{"compound": "(10-10)-oriented hexagonal ScZn2 surface", "space_group": "P63/mmc", "system": "4.5 Å thick layer", "method": "HSE", "remark": "doubtful: it includes the strain energy of another functional's geometry", "surface formation energy [J/m2]": 1.31}
{"compound": "monoclinic Ba2Br2CN2", "space_group": "C2/m", "method": "HSE", "unit cell dimension a [Å]": 10.31, "unit-cell parameter b [Å]": 4.664, "cell parameter along the c axis [Å]": 7.898}
{"compound": "orthorhombic CuKS3Th", "space_group": "Cmcm", "system": "neutral copper vacancy, 36-atom supercell, referenced to the pure elements", "method": "r2SCAN+D4", "remark": "doubtful: it includes the strain energy of another functional's geometry", "defect formation energy [eV]": 1.47}
{"compound": "cubic AlAu2Zr3", "space_group": "Fd-3m", "system": "zinc atom occupying a gold lattice site, 1 of 8 replaced", "method": "r²SCAN", "substitution energy [eV]": 0.43}
{"compound": "(100)-oriented tetragonal As2Ga2InSb surface", "space_group": "I-4m2", "system": "4.2 Å thick layer", "method": "HSE12", "electron affinity χ [eV]": 3.72}
{"compound": "tetragonal ordered In0.125Ga0.875", "space_group": "I4/mmm", "method": "r2SCAN+D3(BJ)", "volume per atom [Å3/atom]": 18.6}
{"compound": "Co2Pd7Ni5", "space_group": "P3m1", "system": "Ag substituting for Ni (site 5 of 5), 20% Ag", "method": "r2SCAN+rVV10", "density of electronic states g(E) within roughly 0.4 eV on either side of the Fermi level [states/eV per atom]": 0.949, "spin polarization ratio near the Fermi energy [%]": -60.60, "net spin magnetic moment per cell [μ_B]": 9.426, "largest on-site spin moment [μ_B]": 2.205}
{"compound": "orthorhombic O8SnTiZr2", "space_group": "C222", "method": "r²SCAN", "electron effective mass [m₀]": 3.24}